Simulation summary

2H-MoS2:I (P63/mmc, [I] = 3.7×10²⁰ cm⁻³, 1% of S sites) (layered bulk crystal, periodic neutral dopants, pristine r2SCAN+rVV10 cell, no SOC) was studied in TASK on r²SCAN+rVV10 geometries (remark: not checked against measurements; its carriers are neither clearly free nor bound), where its energy of the conduction valley at K relative to the valley between Γ and K (undoped host) equals -0.072 eV.

Within HSE06 on r²SCAN+rVV10 geometries, 2H-MoS2 (space group P63/mmc) with V replacing 3.12% of the Mo atoms (5.8×10²⁰ cm⁻³) (layered bulk crystal, periodic neutral dopants, pristine r2SCAN+rVV10 cell, no SOC) (remark: not checked against measurements) is found to have an energy of the conduction valley at K relative to the valley between Γ and K (undoped host) of -0.001 eV and a change on doping in the energy of the conduction valley at K relative to the valley between Γ and K of -0.017 eV.

Within TASK on r²SCAN+rVV10 geometries, 2H-MoS2:As (P63/mmc, [As] = 5.8×10²⁰ cm⁻³, 1.56% of S sites) (layered bulk crystal, periodic neutral dopants, pristine r2SCAN+rVV10 cell, no SOC) (remark: not checked against measurements) is found to have an energy of the conduction valley at K relative to the valley between Γ and K (undoped host) of -0.072 eV and a change on doping in the energy of the conduction valley at K relative to the valley between Γ and K of 0.018 eV.

2H-MoS2 (P63/mmc) doped on the Mo site to Nb/(Nb + Mo) = 12.5% (2.3×10²¹ cm⁻³) (layered bulk crystal, periodic neutral dopants, pristine r2SCAN+rVV10 cell, no SOC) was studied in TASK on r²SCAN+rVV10 geometries (remark: not checked against measurements), where its energy of the conduction valley at K relative to the valley between Γ and K (undoped host) equals -0.072 eV.

2H-MoS2 (P63/mmc) with Hf on 4.17% of the Mo sites (7.7×10²⁰ cm⁻³) (bulk layered crystal, periodic array of neutral dopants, at the undoped r2SCAN+rVV10 lattice, no spin-orbit coupling) was studied in TASK on r²SCAN+rVV10 geometries (remark: not checked against measurements; its carriers just fill a band of the ordered array, and might be free in a random alloy), where its energy of the conduction valley at K relative to the valley between Γ and K (undoped host) equals -0.072 eV and its change on doping in the energy of the conduction valley at K relative to the valley between Γ and K equals 0.031 eV.